formula, system, theory, remark, "Ga 2p chemical shift in binding energy, referenced to the average of all Ga sites in the defect-free film [eV]"
amorphous oxide of In and Ga in the atomic ratio 3:1, "Ga atom (neighbours O at 1.80, 1.85, 1.88 and 1.89 Å; nearest metal In at 2.96 Å; 2.99 Å from the defect) at an O vacancy (charge +2; the missing O was bonded to 2 In and 1 Ga; nearest metals In at 2.4 Å, In at 2.5 Å, Ga at 3.0 Å, In at 3.2 Å and Ga at 3.4 Å)", r2SCAN ΔSCF, "not checked against measurements; a learned potential made the glass; without the cell's charged background, about 0.2 eV higher per unit of positive charge", 0.16